Computed values

DFT-LDA gives B-phase vanadium dioxide (+6.75% shear strain between [010] and [100]) a net magnetic moment of 0.33 μB per atom.

HSE06 hybrid DFT gives a nanosheet of Mg2Cd2I5Cl3 (+1% biaxial strain in its plane) a calculated smallest direct gap of 3.311 eV.

PBE+D3(BJ) predicts that tetragonal AuBi3 (space group P4/mmm) has a density of states within about 0.2 eV of the Fermi level of 0.469 states/eV per atom and a mean Fermi velocity of 10.86 10⁵ m/s.

PBE+D3(BJ) gives trigonal Cd2HgS2Se (space group P3m1) (remark: without LO-TO splitting) a highest zone-center phonon frequency of 283 cm⁻¹.

HSE06 hybrid DFT gives rhombohedral Li2TaNbO6 (space group R-3) a calculated band gap of 4.30 eV.

PET-OMAD-S (machine-learned potential) predicts that Al2BP3 (space group C2221) (C2 order) has a volume of 17.0 Å³ per atom.

r2SCAN meta-GGA gives YCl3 (space group P63/m) (-0.8% uniaxial strain along [0001]) a calculated smallest direct gap of 4.448 eV.

SCAN gives monoclinic W3MoGe2Si6 (space group C2/m) (-3% biaxial strain in the (100) plane) a density of states within about 0.4 eV of the Fermi level of 0.125 states/eV per atom.

r2SCAN meta-GGA predicts that Hg2Cd2S3Se (space group P3m1) (-1% biaxial strain in the (11-20) plane) has an energy relative to the unstrained cell of 1.311 meV/atom and a mean in-plane stress, positive in tension of -0.707 GPa.

DFT (PBEsol) gives monoclinic Ni3Au3Sn2 (space group Pm) (remark: doubtful: the average over energy may be far from the value at the Fermi level itself, and can even change the other way) a density of states within about 0.2 eV of the Fermi level of 0.514 states/eV per atom.

MACE-MPA-0 (machine-learned potential) gives monoclinic CSi2N4 (space group P2_1/m) (+1% uniaxial strain along [010]) an energy relative to the unstrained cell of 1.110 meV/atom and a uniaxial stress, positive in tension of 3.867 GPa.

PET-OMat-S (machine-learned potential) predicts that CaTl2Si2 (space group P4mm) has a lowest optical phonon at the zone centre (negative if imaginary) of 54.16 cm⁻¹.